Simulation summary

Compound; System; Functional; Remark; Result
a-Al2O3/a-Si3N4 stack; model's 2 Al atoms bonded to three O and two N in the amorphous Al2O3 in a stack; PBEsol on HSE06 geometries; "atoms' shifts narrowly missed their lab check; one small model of the interface; the frozen core made Al's shifts 12% off in test molecules"; "average initial-state Al 2p core-level shift relative to the mean binding energy inside the amorphous Al2O3 -0.14 eV; minimum initial-state ΔBE(Al 2p) vs. mean line in the a-Al2O3 interior -0.51 eV; Al 2p ΔBE_max (initial state, vs. a-Al2O3 interior mean) 0.22 eV"
amorphous Al2O3 on SnO(001); model's 2 Al atoms bonded to six O in the amorphous Al2O3 in a stack; PBEsol on HSE06+D3(BJ) geometries; "atoms' shifts narrowly missed their lab check; one small model of the interface; the frozen core made Al's shifts 12% off in test molecules"; "average initial-state Al 2p core-level shift relative to the mean binding energy inside the amorphous Al2O3 0.03 eV; minimum initial-state ΔBE(Al 2p) vs. mean line in the a-Al2O3 interior -0.27 eV; Al 2p ΔBE_max (initial state, vs. a-Al2O3 interior mean) 0.32 eV"
Al2O3 on cation-terminated In0.5Ga0.5As(001); model's 27 Al atoms bonded to five O in the amorphous Al2O3 in a stack; PBEsol on HSE06 geometries; "atoms' shifts narrowly missed their lab check; one small model of the interface; the alloy is an ordered stand-in; the frozen core made Al's shifts 12% off in test molecules"; "average initial-state Al 2p core-level shift relative to the mean binding energy inside the amorphous Al2O3 0.02 eV; minimum initial-state ΔBE(Al 2p) vs. mean line in the a-Al2O3 interior -0.53 eV; Al 2p ΔBE_max (initial state, vs. a-Al2O3 interior mean) 0.55 eV"
pseudomorphic In0.5Al0.5As/In0.5Ga0.5As(001); model's 24 Al atoms bonded to four As in the In0.5Al0.5As in a stack; PBEsol on HSE06 geometries; "atoms' shifts narrowly missed their lab check; one small model of the interface; the alloy is an ordered stand-in; the frozen core made Al's shifts 12% off in test molecules"; "mean initial-state Al 2p BE shift vs. the mean line inside the In0.5Al0.5As -0.01 eV; lower end of the range of initial-state Al 2p binding energy shifts from the average line inside the In0.5Al0.5As -0.02 eV; max ΔBE(Al 2p), initial state only, vs. the mean line inside the In0.5Al0.5As 0.00 eV"
As-terminated GaAs(001)/Al2O3 heterostructure; model's 18 Al atoms bonded to five O in the amorphous Al2O3 in a stack; PBEsol on HSE06 geometries; "atoms' shifts narrowly missed their lab check; one small model of the interface; the frozen core made Al's shifts 12% off in test molecules"; "average initial-state Al 2p core-level shift relative to the mean binding energy inside the amorphous Al2O3 0.12 eV; minimum initial-state ΔBE(Al 2p) vs. mean line in the a-Al2O3 interior -0.19 eV; Al 2p ΔBE_max (initial state, vs. a-Al2O3 interior mean) 0.56 eV"
a-Al2O3/a-InGa3Zn2O8 stack; model's 6 Al atoms bonded to six O in the amorphous Al2O3 in a stack; PBEsol on HSE06 geometries; "atoms' shifts narrowly missed their lab check; one small model of the interface; the frozen core made Al's shifts 12% off in test molecules"; "average initial-state Al 2p core-level shift relative to the mean binding energy inside the amorphous Al2O3 0.14 eV; minimum initial-state ΔBE(Al 2p) vs. mean line in the a-Al2O3 interior -0.30 eV; Al 2p ΔBE_max (initial state, vs. a-Al2O3 interior mean) 0.50 eV"
a-HfO2/a-Al2O3 stack; model's 19 Al atoms bonded to four O in the amorphous Al2O3 in a stack; PBEsol on HSE06 geometries; "atoms' shifts narrowly missed their lab check; one small model of the interface; the frozen core made Al's shifts 12% off in test molecules"; "average initial-state Al 2p core-level shift relative to the mean binding energy inside the amorphous Al2O3 -0.03 eV; minimum initial-state ΔBE(Al 2p) vs. mean line in the a-Al2O3 interior -0.40 eV; Al 2p ΔBE_max (initial state, vs. a-Al2O3 interior mean) 0.35 eV"
SiO2/Al0.25Ga0.75N (polar faces); model's 16 Al atoms bonded to four N in the Al0.25Ga0.75N in a stack; PBEsol on HSE06 geometries; "atoms' shifts narrowly missed their lab check; one small model of the interface; the frozen core made Al's shifts 12% off in test molecules"; "mean initial-state Al 2p BE shift vs. the mean line inside the Al0.25Ga0.75N 0.00 eV; lower end of the range of initial-state Al 2p binding energy shifts from the average line inside the Al0.25Ga0.75N -0.36 eV; max ΔBE(Al 2p), initial state only, vs. the mean line inside the Al0.25Ga0.75N 0.27 eV"
In2O3(001) (bixbyite, Ia-3) with an amorphous Al2O3 overlayer; model's 16 Al atoms bonded to five O in the amorphous Al2O3 in a stack; PBEsol on HSE06 geometries; "atoms' shifts narrowly missed their lab check; one small model of the interface; the frozen core made Al's shifts 12% off in test molecules"; "average initial-state Al 2p core-level shift relative to the mean binding energy inside the amorphous Al2O3 0.04 eV; minimum initial-state ΔBE(Al 2p) vs. mean line in the a-Al2O3 interior -0.36 eV; Al 2p ΔBE_max (initial state, vs. a-Al2O3 interior mean) 1.00 eV"